| formula | system | functional | result |
|---|---|---|---|
| transition state of the gas-phase silylation ScCp2Cl + Si2H6 → Sc(SiH3)Cp2 + SiH3Cl | along the singlet reaction coordinate | ωB97X-D3(BJ) | length of the forming Si–Cl bond 2.21 Å; forming-bond Si-Cl Mayer BO 0.77 |
| gas-phase silyl group transfer between ZrCl4 and Si2Cl6 producing Zr(SiCl3)Cl3 and SiCl4 | - | ωB97X-D3(BJ) | r_Si–Cl (new bond in product 2) 2.02 Å; Mayer bond order of the second product's new silicon–chlorine bond 1.25; Hirshfeld charge at the Si center of the second product 0.34 e |